* Nb6Zn7 in R-3m, (0001) in-plane biaxial strain of -3%: DFT-LDA (remark: doubtful) E_strained − E_unstrained 30.86 meV atom⁻¹
* 4H-zinc sulfide, (0001) in-plane biaxial strain of +0.8%: AM05 E_strained − E_unstrained 1.114 meV atom⁻¹, avg. in-plane stress (+ = tension) 1.099 GPa